Computed values

| Crystal | Symmetry | Functional | Mixing energy relative to V7Ir and V7Pd in the Im-3m structure [meV/atom] |
|---|---|---|---|
| V14PdIr | Pm-3m, cubic | r2SCAN meta-GGA | -4.284 |